Si8CGe7 in Amm2, no. 38 was studied in TPSS, where its density of states N(E) averaged over approximately E_F ± 0.4 eV equals 0.070 states/eV per atom. Within PBE, a boron-on-carbon substitution (B_C) (site 3 of 3) in 6H-SiC in P63mc, no. 186 (substitution level 1/24) is found to have a ΔE_sub of 2.06 eV. When bulk BeO (P63mc) is measured, the band gap is 10.59 eV (ground-state structure, not zinc-blende; at Γ). Within HSE06@PBE, the α-BeO (10-10) surface (18.7 Å thin film) is found to have a calculated E_g of 7.38 eV. As2SSeBrCl in Pm, no. 6 was studied in HSE06@PBE, where its calculated E_g equals 1.91 eV. 2H-CuInO2 in P63/mmc, no. 194 was studied in r2SCAN+rVV10, where its calculated direct gap E_g,dir equals 1.200 eV. Within PBE, a neutral oxygen vacancy (V_O) in SnO2 in P42/nmc, no. 137 (Sn-rich environment, 24 atoms per supercell) is found to have a defect formation energy of 0.55 eV. A niobium-on-zirconium substitution (Nb_Zr) in ZrP2 in Pnma, no. 62 (substitution level 1/8) was studied in PET-OMat-S (machine-learned potential), where its ΔE_sub equals 1.38 eV. Hf2CN in C2 was studied in PBE, where its density of states N(E) averaged over approximately E_F ± 0.4 eV equals 0.218 states/eV per atom. Within PBEsol, a sheet of Sn2Te3Se is found to have a density of states N(E) averaged over approximately E_F ± 0.4 eV of 0.370 states/eV per atom. Within LDA, a 2D sheet of Ge2SbScSe5 in P3m1, no. 156 (N = 2 layers) (remark: doubtful) is found to have a workfunction of 4.32 eV. Within rSCAN, Zn4Sn4SbP7 in P1, no. 1 (remark: doubtful: it includes the strain energy of another functional's geometry) is found to have an E_f of -0.22 eV atom⁻¹. As measured, Al2O3 (phase not stated) has an electron affinity of 1.92 eV. The (001) surface of θ-Al2O3 in C2/m (21.9 Å film) was studied in LDA, where its EA equals 4.10 eV.